According to GGA-PBE, trigonal RuCoNiSi₆ (P3m1) (-2.25% uniaxial strain along [0001]) has a volume of 14 Å³/atom.